Computed values

[PBE] rock-salt SnSe in Fm-3m, In substituting for Sn, 1 in 16: a = 6.048 Å, avg. dopant–NN distance (6 neighbors) = 3.031 Å, per-atom volume change ΔV/V0 = -0.397 %
[PBEsol] trigonal ordered In0.5Ga0.5Sb in #156: a = 4.453 Å, unit cell dimension c = 7.354 Å
[PBEsol] Fe2P-type barium diiodide, Te at the I position (11-fold site), 16.7% Te substitution: a = 9.199 Å, unit cell dimension c = 4.941 Å, avg. dopant–NN distance (11 neighbors) = 3.911 Å, per-atom volume change ΔV/V0 = -0.583 %
[PBE] trigonal ordered Ga0.5Al0.5N in #156, C at the N position (site 8 of 8), 12.5% C substitution: a = 3.168 Å, unit cell dimension c = 20.91 Å, avg. dopant–NN distance (4 neighbors) = 2.027 Å, per-atom volume change ΔV/V0 = 1.469 %
[PBE] orthorhombic IrNiSi2 in #26: a = 3.300 Å, b = 5.978 Å, unit cell dimension c = 5.432 Å, density = 9.516 g/cm³, ⟨dNN⟩ = 2.345 Å, shortest interatomic distance = 2.320 Å
[r2SCAN] trigonal GeMg4O8Si in #156: a = 5.956 Å, unit cell dimension c = 4.856 Å
[PBEsol] ordered InSe0.5S0.5, nanosheet: a = 3.910 Å, b = 20.29 Å, ⟨dNN⟩ = 2.555 Å, thickness between the outermost atoms = 5.423 Å, average distance from In to its 4 nearest neighbors = 2.623 Å
[PBEsol] MnCoAlSi in F-43m, Ge substituting for Si, 1 in 8: a = 5.613 Å, avg. dopant–NN distance (8 neighbors) = 2.449 Å, per-atom volume change ΔV/V0 = 0.718 %
[PBE] trigonal CoNiTe2 in #164, Sb at the Te position, 8.33% Sb substitution: a = 3.993 Å, unit cell dimension c = 5.278 Å, avg. dopant–NN distance (6 neighbors) = 2.639 Å, per-atom volume change ΔV/V0 = -0.490 %
[PBE+D3(BJ)] MgZnAsCl in P3m1: a = 4.144 Å, unit cell dimension c = 6.469 Å, density = 3.453 g/cm³, ⟨dNN⟩ = 2.465 Å, average layer spacing d_avg = 6.469 Å
[r2SCAN] tetragonal ordered Zr0.75Ti0.25O2 in #121, Nb at the Zr position (8-fold site), substituted fraction x = 1/12: a = 5.043 Å, unit cell dimension c = 10.41 Å, avg. dopant–NN distance (8 neighbors) = 2.172 Å, per-atom volume change ΔV/V0 = -0.539 %
[PBEsol] Nb2O5 in Pmmn, Cl substituting for O (next to 2 Nb), 10% Cl: a = 3.876 Å, b = 14.02 Å, unit cell dimension c = 3.844 Å, avg. dopant–NN distance (2 neighbors) = 2.513 Å, per-atom volume change ΔV/V0 = 7.330 %
[PBEsol] tetragonal Cd2Te3Zn in #119, Cu at the Zn position, substituted fraction x = 1/5: a = 4.466 Å, unit cell dimension c = 19.09 Å, avg. dopant–NN distance (4 neighbors) = 2.571 Å, per-atom volume change ΔV/V0 = -1.078 %
[r2SCAN] monoclinic Al2As4BGa in #6: a = 6.350 Å, b = 3.825 Å, unit cell dimension c = 6.726 Å
[r2SCAN] rhombohedral C5Ta4Zr in #166, N at the C position (site 2 of 3), substituted fraction x = 1/20: a = 3.185 Å, unit cell dimension c = 38.99 Å, avg. dopant–NN distance (6 neighbors) = 2.295 Å, per-atom volume change ΔV/V0 = -0.276 %
[rev-vdW-DF2] ScGe2SbTe5 in P3m1, I substituting for Te (next to 3 Sb), 20% I: a = 4.114 Å, unit cell dimension c = 18.21 Å, avg. dopant–NN distance (3 neighbors) = 3.227 Å, per-atom volume change ΔV/V0 = 1.717 %